P2-type sodium cobalt oxide (applied [1-100]–[0001] shear of +1.5%) was studied in PBEsol (remark: doubtful), where its directional harmonic mean hole mass ⟨1/m<sub>h</sub>*⟩⁻¹ equals 4.428 mₑ.
neon (Fm-3m, cubic) was studied in HSE03 (remark: doubtful), where its directional harmonic mean hole mass ⟨1/m<sub>h</sub>*⟩⁻¹ equals 5.632 mₑ.
Sc2GeTe (P63/mmc) was studied in SCAN, where its DOS within ~0.4 eV of E<sub>F</sub> equals 0.218 states/eV per atom.
Sn2CdTe3 (C2/c) was studied in PBEsol, where its DOS within ~0.4 eV of E<sub>F</sub> equals 0.214 states/eV per atom.
TaAl5 (R32) was studied in MACE-MPA-0 (machine-learned potential), where its cell volume per atom equals 15.7 Å³/atom.
Within PBEsol, Pb<sub>3</sub>ZrTi<sub>2</sub>O<sub>9</sub> (P4/mmm, tetragonal) (pressure: 1.5 GPa) is found to have a directional harmonic mean hole mass ⟨1/m<sub>h</sub>*⟩⁻¹ of 0.418 mₑ.
Within r2SCAN, YIn<sub>2</sub>Ga<sub>2</sub>As<sub>5</sub> (Immm, orthorhombic) is found to have a DOS within ~0.2 eV of E<sub>F</sub> of 0.489 states/eV per atom.
Within LDA, ZnCdTe2 (P-4m2) (-3% uniaxial strain along [110]) is found to have a directional harmonic mean hole mass ⟨1/m<sub>h</sub>*⟩⁻¹ of 0.135 mₑ.
AgCu<sub>2</sub>O<sub>4</sub> (Imma, orthorhombic) (under biaxial strain of -1.5% in the (010) plane) was studied in AM05, where its DOS within ~0.4 eV of E<sub>F</sub> equals 0.458 states/eV per atom.
SrIrIn<sub>2</sub> (Cmcm, orthorhombic) was studied in OFR2, where its DOS within ~0.2 eV of E<sub>F</sub> equals 0.492 states/eV per atom.
AlGaS<sub>3</sub> (R3m, rhombohedral) was studied in r2SCAN0, where its calculated min. direct gap equals 3.057 eV.
Within r2SCAN+D4, Li<sub>3</sub>AgAl<sub>4</sub>O<sub>8</sub> (R-3m, rhombohedral) is found to have a directional harmonic mean hole mass ⟨1/m<sub>h</sub>*⟩⁻¹ of 1.543 mₑ.
Al<sub>3</sub>Te<sub>2</sub>Se<sub>2</sub> (C2/m, monoclinic) (under biaxial strain of +1.5% in the (100) plane) was studied in HSE06, where its DOS within ~0.2 eV of E<sub>F</sub> equals 0.212 states/eV per atom, its energy relative to the unstrained structure equals 3.541 meV/atom and its average in-plane stress (tensile positive) equals 1.550 GPa.
Within PBEsol, Cd<sub>3</sub>BeS<sub>2</sub>Te<sub>2</sub> (Pm, monoclinic) (under biaxial strain of -1.5% in the (001) plane) is found to have a cell volume per atom of 25.7 Å³/atom.
Within PET-OMAD-S (machine-learned potential), RbNiO<sub>6</sub>I (P312, trigonal) is found to have a wavenumber of the lowest-lying optical phonon at the Brillouin zone centre (negative if imaginary) of 69.84 cm^-1.
TiSn<sub>2</sub>O<sub>6</sub> (P-31m, trigonal) (P-31m-ordered, unlike-pair fraction 33%) was studied in MN15 (remark: doubtful: it includes the strain energy of another functional's geometry), where its configurational energy relative to the ordered P-31m structure containing 67% unlike pairs equals -72.51 meV/atom.